Simulation summary

At the optB88-vdW//r2SCAN+rVV10 level, MoO2Cl2 adsorbed on a full inhibitor layer of (dimethylamino)trimethylsilane (bound by SiMe3(NMe2) + H* → SiC3H9* + C2H7N; 0.7 per nm²) on methylated amorphous SiO2 (a model of SiOCH), with 2.8 Si-CH3 and 1.4 OH per nm² (1.45 nm² cell) (remark: not checked against measurements; one patch of a glass that a learned potential made; the slab may have a lower form) shows an E<sub>ads</sub> of the molecule (negative = bound) of -0.63 eV.